Simulation summary

Zr₉Mo₄Pd (No. 194)
functional: r²SCAN
formation energy: -0.15 eV/atom

RbAgCoCl₄ (No. 11)
functional: r2SCAN+U+rVV10
formation energy: -1.26 eV/atom

La₂Pt₂Sb (No. 127)
functional: r²SCAN
formation energy: -1.25 eV/atom

VRhPt (C2/m)
functional: r²SCAN
formation energy: -0.52 eV/atom

Tl₂CaGeCl₆ (No. 148)
functional: r2SCAN+rVV10
formation energy: -1.59 eV/atom

Ti₂WPd (No. 123)
functional: r²SCAN
formation energy: -0.29 eV/atom

CaYSc₂S₄ (No. 10)
functional: r²SCAN
formation energy: -2.21 eV/atom

WICl₃ (No. 12)
functional: r2SCAN+U+rVV10
formation energy: -0.75 eV/atom

MgIn₄SnSe₈ (No. 160)
functional: r2SCAN+rVV10
formation energy: -0.70 eV/atom

Y3In3PaSe8 (R-3m)
functional: r2SCAN+rVV10
formation energy: -1.51 eV/atom

MgFe6As4 (P-6m2)
functional: r²SCAN
formation energy: -0.09 eV/atom

La₆PtSb₂ (No. 189)
functional: r2SCAN+rVV10
formation energy: -0.99 eV/atom